Calculated properties

CdBeSe2 (space group I-42d, no. 122) | HSE06 hybrid DFT | cell volume per atom: 22 Å^3/atom